vacuum-separated ZrO$_2$ (001) slab containing 6 cation layers and constructed from the monoclinic structure (space group P21/c), 2×1 lateral cell (54 Å²), no adsorbates, 1 substitutional Sn at Zr sites, dopants in the subsurface cation layer | PBEsol on r²SCAN+rVV10 geometries (remark: the same calculation in r2SCAN+rVV10 missed its lab check) | segregation energy from the film's middle (negative if favorable): -0.001 eV per Sn